First-principles data

When ScCoSi (P4/nmm, tetragonal) is calculated with DFT-r2SCAN, the volume is 15.1 Å³ per atom.

When the Fe5Ni3(102) surface (P4/mmm, tetragonal) is calculated with DFT-r2SCAN, the E_vac − E_F is 4.41 eV.

When KV3Si2O9 (P6_3/mmc, hexagonal) is calculated with r2SCAN+U, the mass per unit volume is 3.43 g/cm³ and the signed distance to the hull of all other phases (positive above) is -17 meV atom⁻¹.

When Mo3S4 (R-3, rhombohedral) is calculated with r2SCAN+rVV10, the elongation of the equilibrium crystal habit is 1.01, the flatness of the minimum-surface-energy crystal shape is 1, the weighted surface energy γ̄ (Wulff shape) is 0.673 J/m2, the ΔE_f (5 nm particle) is -0.678 eV atom⁻¹ and the equilibrium morphology sphericity is 0.90.

When a neutral oxygen vacancy defect in monoclinic vanadium(III) oxide (O-rich regime) is calculated with DFT-r2SCAN, the defect formation energy is 5.61 eV.

When ZrGaAl2 (I4/mmm, tetragonal) is calculated with DFT-r2SCAN, the volume is 17.4 Å³ per atom.

We ran DFT-r2SCAN on the ZrNi4Pd(311) surface (F-43m, cubic) and found that its surface formation energy is 2.34 J/m2.

We ran G0W0 from r2SCAN (with r2SCAN's spin-orbit coupling added) on Sr5Ge2N6 (P212121) and found that its calculated minimum direct band gap (G0W0+SOC) is 2.98 eV and its calculated ΔE_g (direct minus fundamental, SOC-corrected G0W0) is 0.03 eV.

We ran the study of doping limits (r2SCAN+rVV10, against HSE06's band edges) on CuZn2GaTe4 (I-4, tetragonal) and found that its p-type Fermi level limit above E_v is 0.06 eV and its CBM energy minus n-type Fermi-level pinning energy is 0.72 eV.

When ordered SiSe0.5S0.5 (Pmc2_1, orthorhombic) is calculated with DFT-HSE06, the calculated band gap E_g is 0.40 eV.

We ran DFT-r2SCAN on PrFeSi2 (Cmcm) (remark: 4f levels left out) and found that its calculated band gap E_g is 0.00 eV.

We ran DFT-r2SCAN on the RbIrS2(0001) surface (R-3m, rhombohedral) (remark: may be polar) and found that its surface formation energy is 1.19 J/m2.

We ran DFT-r2SCAN on Sc4As3S (Cmmm, orthorhombic) and found that its surface energy of the most stable facet and termination is 0.70 J/m2 and its Φ (lowest-energy face, lowest-energy termination) is 3.25 eV.

We ran DFT-r2SCAN on the Zn3BeO4(110) surface (I-42m, tetragonal) and found that its surface formation energy is 1.21 J/m2.

We ran DFT-r2SCAN on LaZnPb (P6_3/mmc, hexagonal) and found that its total magnetic moment per atom is 0.00 μB/atom.

We ran DFT-r2SCAN on the ordered SnSe0.0625S1.9375(10-14) surface (R3m, rhombohedral) (remark: may be polar) and found that its surface formation energy is 0.46 J/m2.

We ran DFT-r2SCAN on Sr2Ni5Zn12 (R-3m, rhombohedral) and found that its volume is 15.2 Å³ per atom.

We ran r2SCAN+rVV10 on CoZn4 (P2_13, cubic) and found that its rigidity modulus is 43 GPa and its Young modulus is 114 GPa.

We ran r2SCAN+rVV10 on the (0001) surface of beta-As2Te3 (R-3m) and found that its VBM depth below vacuum is 4.98 eV.

We ran DFT-r2SCAN on the Y6InSi2(121) surface (Immm, orthorhombic) and found that its surface formation energy is 1.19 J/m2.

We ran DFT-r2SCAN on interstitial H in CaMg8 (I4/mmm) and found that its H–host binding energy for a single guest atom is 0.15 eV, its volume change on inserting one H atom is 4.0 Å³ and its change in the cell's net magnetic moment due to a single hydrogen interstitial is 0.00 μ_B.

We ran DFT-r2SCAN on GaIr3O8 (Immm) and found that its rigidity modulus is 108 GPa and its Young modulus is 285 GPa.

When Ca2Fe7O11 (C2/m) is calculated with DFT-r2SCAN, the E_f is -1.92 eV atom⁻¹.

We ran r2SCAN+rVV10 on CaAu2In (Fm-3m) and found that its mass per unit volume is 10.93 g/cm³, its crystal binding energy relative to isolated atoms is 3.75 eV atom⁻¹ and its DOS at E_F is 0.35 per eV per atom.